Computed values

## LaMnSbO6 (P312)
PBEsol results
a-axis lattice constant: 5.122 Å
c-axis lattice parameter: 5.180 Å
crystallographic density D_x: 5.807 g/cm^3
⟨d_NN⟩: 1.971 Å
minimum first-shell coordination distance d_min of Mn: 1.901 Å
longest center-to-vertex distance in the Mn coordination polyhedron: 1.901 Å

## TiTa2Ge2 (P4/mbm, no. 127)
r2SCAN results
a-axis lattice constant: 6.749 Å
c-axis lattice parameter: 3.568 Å
crystallographic density D_x: 11.34 g/cm^3
⟨d_NN⟩: 2.586 Å
minimum first-shell coordination distance d_min of Ti: 2.632 Å
longest center-to-vertex distance in the Ti coordination polyhedron: 2.632 Å

## silica (P6_322, no. 182)
PBEsol results
a-axis lattice constant: 5.077 Å
c-axis lattice parameter: 8.602 Å
crystallographic density D_x: 2.078 g/cm^3
⟨d_NN⟩: 1.614 Å
measured: a = 5.01 Å (β-tridymite (intermediate)); SiO2 (phase not stated): density 2.6 g/cm³ (not fused silica)

## LiYbAg2Sb2 (P-3m1, no. 164), +3% biaxial strain parallel to (0001)
r2SCAN results
a-axis lattice constant: 4.727 Å
c-axis lattice parameter: 7.120 Å
crystallographic density D_x: 7.704 g/cm^3
⟨d_NN⟩: 2.915 Å
minimum first-shell coordination distance d_min of Li: 2.946 Å
longest center-to-vertex distance in the Li coordination polyhedron: 2.946 Å